* MoF4* dissociation to MoF3* and F* on the Mo/N termination of β-Mo2N(001): rev-vdW-DF2 Mo-F distance in the transition state (breaking bond) 3.35 Å, magnitude of the transition state's imaginary frequency (rigid slab) 42 cm-1, net Bader charge on the adsorbate in the transition state -1.40 e, zero-point correction to the forward barrier -0.02 eV
* the reaction MoF6* → MoF5* + F* on Mo(110) precovered with 14.3 Zn per nm², 1.12 nm² cell: rev-vdW-DF2 (remark: DFT didn't follow the whole path) Mo-F distance in the transition state (breaking bond) 2.68 Å, magnitude of the transition state's imaginary frequency (rigid slab) 76 cm-1, net Bader charge on the adsorbate in the transition state -1.66 e, zero-point correction to the forward barrier -0.01 eV
* the reaction MoF5* → MoF4* + F* on Si-terminated hexagonal MoSi2(10-11): rev-vdW-DF2 (remark: the surface itself rearranges; it probably has a faster way to split; further bonds break past the saddle) Mo-F distance in the transition state (breaking bond) 2.54 Å, magnitude of the transition state's imaginary frequency (rigid slab) 145 cm-1, net Bader charge on the adsorbate in the transition state -2.46 e, zero-point correction to the forward barrier -0.01 eV